{"compound": "strontium bismuth ruthenium oxide Sr₂BiRuO₆", "space_group": "P2₁/c, no. 14", "method": "r²SCAN shifted to the HSE06 gap", "computed onset–gap separation (E_onset − E_gap) [eV]": 0.08, "direct absorption edge (α = 10 μm⁻¹) [eV]": 1.72, "direct absorption coefficient at 589 nm [per μm]": 24, "ideal solar conversion efficiency of a 0.5 micron thick PV cell without phonon-assisted absorption [%]": 31.0}
{"compound": "BaMn2O4(O2)2", "space_group": "Fddd", "method": "r²SCAN shifted to the HSE06 gap", "computed onset–gap separation (E_onset − E_gap) [eV]": 0.05, "direct absorption edge (α = 10 μm⁻¹) [eV]": 2.41, "direct absorption coefficient at 589 nm [per μm]": 0.00, "ideal solar conversion efficiency of a 0.5 micron thick PV cell without phonon-assisted absorption [%]": 15.8}